First-principles data

quartz (silicon dioxide) (P3$_2$21), B substituting for Si paired with C substituting for O, charge +1, C1 symmetry, atom: the defect's C, with 1 O, 1 B and 1 Si as neighbours; r2SCAN; single-atom (Einstein) wavenumber (stiffest axis, with all other atoms held) 1156 cm-1; single-atom (Einstein) wavenumber (middle axis, with all other atoms held) 850 cm-1; single-atom (Einstein) wavenumber (softest axis, with all other atoms held) 587 cm-1
Ir_Zr in a-Cu$_{50}$Zr$_{50}$, mean across local environments, one per site; r2SCAN (remark: a learned potential made the glass); Bader charge of Ir -1.56 e; Bader volume of Ir 24.0 Å³; magnetic moment of Ir 0.0 μB; distance from Ir to its nearest atom 2.70 Å
amorphous HfO$_2$ surface with an OH density of 6.7 nm⁻², full inhibitor layer of butanethiol (bound by BuSH + OH* → C4H9S* + H2O), 1.19 nm² surface unit cell, packing density 3.3 molecules/nm²; r²SCAN+rVV10 (remark: this method missed its lab check on layers' densities and losses; one patch of a glass that a learned potential made); mean reaction energy per molecule -0.12 eV; reaction energy of putting back the most weakly held molecule -0.09 eV
cubic carbon (Fd$\bar{3}$m), O substitutional, charge state +2; HSE06 (remark: from a small supercell, whose images affect the defect strongly); on-site force constant of O (in any direction) 19.2 eV/Å²